Compound	Symmetry	Case	Theory	Remark	Result
Ni2Zn3Si	Fd-3m	r2SCAN structure	r²SCAN + Boltzmann transport with a constant mean free path	not checked against measurements	transverse orbital magnetoresistance Δρ/ρ at Bλ = 100 T nm (averaged over three axes) 3.6 %; transverse orbital magnetoresistance Δρ/ρ at Bλ = 1000 T nm (averaged over three axes) 50 %; longitudinal orbital magnetoresistance Δρ/ρ at Bℓ = 100 T nm, averaged over three axes 2.2 %; longitudinal orbital magnetoresistance Δρ/ρ at Bℓ = 1000 T nm, averaged over three axes 35 %
α-quartz SiO2	P3221	Ge on Si's site next to interstitial H, charge -1	DFT (r2SCAN)	such values missed their lab check	O 1s XPS binding energy shift from the pristine host (initial-state approximation, one atom 4.2 Å away from the defect center) -0.69 eV; O 1s XPS binding energy shift from the pristine host (initial-state approximation, one atom 4.3 Å away from the defect center) -0.85 eV